| Crystal | System | Functional | Remark | Isotropic part of the 75As hyperfine tensor at the atom with the largest spin, charge state -1 [MHz] |
|---|---|---|---|---|
| a Ga vacancy near the interface of Al2O3 on Ga-terminated GaAs(001) | 9.0 Å into the GaAs from interface 2, the lower cation-terminated (001) face of GaAs against Al2O3, at a site bonded to 4 As | DFT-HSE06 | one site in one model; this method missed its lab check | 185.7 |